r2SCAN shifted to the HSE06 gap predicts that the rubidium barium rhodium oxide Rb₃Ba₂RhO₆ [C2/m] has a long-wavelength limit of the optical refractive index n_∞ of 2.28, a high-frequency dielectric constant ε_∞ of 5.19, a refractive index n (λ = 589 nm) of 1.86, a long-wavelength Δn of 0.196, a birefringence at 589 nm of 0.640 and a lowest photon energy with direct absorption coefficient α_dir ≥ 1 μm⁻¹ of 1.62 eV. r2SCAN+rVV10 gives rock-salt BaSe [Fm3̄m] a calculated bandgap energy of 2.31 eV. Experimentally, BaSe (Fm-3m) has a band gap of 3.42 eV (NaCl type, single crystal, 2 K, indirect, X conduction band to Γ valence band). DFT-r2SCAN predicts that the manganese gallium vanadium selenide Mn₂GaV₂Se₈ [Imm2] has a DOS at the Fermi level of 0.24 per eV per atom. DFT-r2SCAN predicts that Nb3SiS6 [P6322] has a partial DOS of Nb 4d states at E_F per eV and Nb atom of 0.56, a partial DOS of Si 3p states at E_F per eV and Si atom of 0.054 and a partial DOS of S 3p states at E_F per eV and S atom of 0.081.